We ran r2SCAN+rVV10 with HSE06 band edges on an antimony-on-selenium antisite in příbramite (CuSbSe2) (4c site (0.12, 0.25, 0.32), most favorable growth conditions for this defect) and found that its energy of defect formation with the Fermi level at the gap centre is 0.62 eV.
When a neutral phosphorus-site vacancy in Ca4BiO13P3 (P21/m) (lattice site 2e, (x, y, z) = (0.03, 0.25, 0.9), at the P-rich chemical potential) is calculated with r2SCAN, the defect formation energy is 12.6 eV.
When an excess electron self-trapped as a small polaron in orthorhombic BiSbSe3 (Pnma) is calculated with r2SCAN+rVV10 (remark: no self-trapped carrier was found), the self-trapping energy E_ST is 0.00 eV.
We ran r2SCAN on a (100)-oriented surface of Pd20Y3P6 (Fm-3m) (top layer 4 Pd, then 4 Pd and P and, on the other side, top layer YPd4P4, then 4 Pd) and found that its mean surface excess energy per unit area is 1.44 J/m2 and its mean direction-averaged surface stress (tensile positive) is 1.7 N/m.
We ran r2SCAN on the (100) surface of Mn2Fe3Ga3 (Pmmm) (ending in Mn2Fe2 over FeGa3) and found that its work function is 4.2 eV.
When hafnium-site titanium next to hafnium-site zirconium in m-HfO2 is calculated with r2SCAN, the pairing energy (positive = bound) for (Ti_Hf-Zr_Hf)⁰ from Ti_Hf⁰ + Zr_Hf⁰ is 0.01 eV, the pairing energy (positive = bound) for (Ti_Hf-Zr_Hf)¹⁻ from Ti_Hf¹⁻ + Zr_Hf⁰ is 0.03 eV and the pairing energy (positive = bound) for (Ti_Hf-Zr_Hf)²⁻ from Ti_Hf²⁻ + Zr_Hf⁰ is 0.07 eV.
When zinc-site indium next to oxygen-site sulfur in ZnO is calculated with r2SCAN, the pairing energy (positive = bound) for (In_Zn-S_O)¹⁺ from In_Zn¹⁺ + S_O⁰ is -0.11 eV.
We ran r2SCAN+U on a statistically disordered mixed crystal of V1.75Fe0.25O3 (C2/c) and found that its enthalpy of mixing is 6.0 meV atom⁻¹, its solid-solution interaction parameter W is 0.138 eV per shared site, its mass per unit volume is 4.94 g/cm3 and its excess volume relative to Vegard's law is 0.1 %.
We ran r2SCAN with HSE06 band edges on a native magnesium interstitial in ZrMg4N4 (P-1) (remark: further charges may be stable) and found that its E_ZPL (hole capture, initial charge +1) is 2.08 eV, its E_rel (h⁺ capture at q = +1) is 0.73 eV, its ⟨ħω⟩ (h⁺ capture, initial q = +1) is 53 meV, its lower bound to the Huang-Rhys S factor for hole capture at a centre in charge state +1 is 13.9, its classical barrier for nonradiative hole capture in charge state +1 is 0.62 eV and its peak emission energy E_em for hole capture at charge +1 (if radiative) is 1.34 eV.
When a (201)-oriented surface of FeLi2Br4 (Cmmm) (top layer Br, then Li2FeBr2, from the bulk band edges) is calculated with r2SCAN+U, the ionization potential (IP) is 6.5 eV.
We ran r2SCAN+rVV10 with HSE06 band edges on Sr3GeO (Pnma) and found that its p-type pinning energy E_pin(p) − E_VBM is -0.78 eV.
We ran r2SCAN with HSE06 band edges on nitrogen-site hydrogen in beta-Si3N4 (Wyckoff position 2c at (1/3, 2/3, 0.25)) and found that its PL band width W(300 K) for electron capture by the +2 state is 0.72 eV.
When an arsenic-site vacancy next to a gallium-site vacancy in CuAu-I ordered In0.5Ga0.5As (alloy with ordered site occupancy) is calculated with HSE06, the total magnetization for charge state q = 0 is 0 μB and the total magnetization for charge state q = -2 is 0 μB.
When a neutral indium-site vacancy in In2AsSe (R-3m) (indium chemical potential at its upper limit) is calculated with r2SCAN, the defect formation energy is 0.9 eV.
When mercury-site lanthanum in ordered Mg0.5Hg0.5SnP2 (I-4) is calculated with HSE06, the (0/1+) CTL above the VBM is 1.35 eV and the (0/1+) CTL below the CBM is 0.00 eV.
When a (101)-oriented surface of GaZn2Rh4Hf (P4/mmm) (top layer 2 Zn, then Rh) is calculated with r2SCAN, the work function is 4.4 eV.
When an antimony-site vacancy in SnBiSbO6 (P312) is calculated with HSE06 (remark: further charges may be stable), the (5−/3−) CTL above the VBM is 1.43 eV and the (5−/3−) CTL below the CBM is 2.01 eV.
We ran DD-RSH-CAM on a niobium-on-scandium antisite in wolframite-type NbScO4 and found that its (1+/2+) CTL above the VBM is 4.24 eV, its (1+/2+) CTL below the CBM is 2.07 eV, its (0/1+) CTL above the VBM is 4.82 eV, its (0/1+) CTL below the CBM is 1.49 eV, its (1−/0) CTL above the VBM is 5.27 eV and its (1−/0) CTL below the CBM is 1.03 eV.
When an interstitial hydrogen atom in Ti2CaO5 (Pbam) is calculated with r2SCAN with HSE06 band edges, the unpaired-electron count n_unp at a net charge of +1 is 0.00, the unpaired-electron count n_unp at a net charge of 0 is 1 and the unpaired-electron count n_unp at a net charge of -1 is 0.00.
We ran r2SCAN+U on the (10-14) surface of rhombohedral La2NiMnO6 (R-3) (ending in 2 O over La2NiMnO2, from the bulk band edges) and found that its ionization potential (IP) is 6.0 eV.
We ran r2SCAN with HSE06 band edges on an interstitial hydrogen atom in GaCuTeS (Cc) (remark: further charges may be stable) and found that its zero-phonon line for electron capture in charge state 0 is 0.85 eV, its lattice relaxation energy for electron capture by the 0 charge state is 0.27 eV, its average phonon energy for electron capture in charge state 0 is 103 meV, its classical barrier for electron capture by multiphonon emission at a center of charge 0 is 0.31 eV, its free-to-bound emission peak (radiative electron capture, initial q = 0) is 0.58 eV and its PL band width W(300 K) for electron capture by the 0 state is 0.40 eV.
When a (001)-oriented surface of infinite-layer CuCaO2 (top layer a half layer of Ca, then CuO2) is calculated with r2SCAN (remark: The ionisation energy lies outside the usual range, so it may be wrong), the site-projected magnetic moment of the outermost Cu atoms is 0.47 μB.
When a (11-20)-oriented surface of NiCsBr3 (P63/mmc) (top layer Br, then CsNiBr, from the bulk band edges) is calculated with HSE06, the conduction band minimum below the vacuum level is 3.5 eV.
When a (110)-oriented surface of Bi4Au3Nd3 (I-43d) (top layer 2 Bi, then NdAu, from the bulk band edges) is calculated with r2SCAN+rVV10 (remark: 4f levels left out), the ionization potential (IP) is 4.8 eV.